Simulation summary

Formula; Symmetry; Case; Method; Remark; Result
monoclinic HfO2; -; defect pair of a tin-for-hafnium substitution and a tantalum-for-hafnium substitution, spin-polarized, total moment 1 μB at charge state 0 and 0 μB at charge state -1; HISS; "one charge is never the lowest (negative U); such values missed their lab check"; emission width at 0 K (electron capture at charge 0) 0.54 eV
ordered Hf0.5Zr0.5O2; No. 7; defect pair of an aluminum-for-zirconium substitution and a hydrogen interstitial defect, spin magnetic moments of 1 and 0 μB in charge states -1 and -2, respectively, metastable in charge state -1; DD-r²SCAN; "one charge is never the lowest (negative U); the host also self-traps holes; such values missed their lab check"; emission width at 0 K (hole capture at charge -2) 0.52 eV